Calculations on BiPdSe (P213, cubic) (r2SCAN-optimized geometry) with r²SCAN + spin-orbit coupling yield a G/A (ballistic) across (001) of 0.285 ×10¹⁵ S/m², a G/A (ballistic) across (110) of 0.269 ×10¹⁵ S/m² and a G/A (ballistic) across (111) of 0.272 ×10¹⁵ S/m². Calculations on a free-standing 4 nm thick (110) film of RhAl (Pm-3m) (19 atomic layers, 300 K, current along [1-10]) with r²SCAN (remark: not checked against measurements) yield a G_ball/W of 18.5 G₀/nm, a ballistic conductance per unit area of 0.359 ×10¹⁵ S/m², a ballistic G/A as a fraction of the bulk value of 0.872 and a σ/σ_bulk in the constant relaxation time approximation with τ = τ_bulk of 0.747.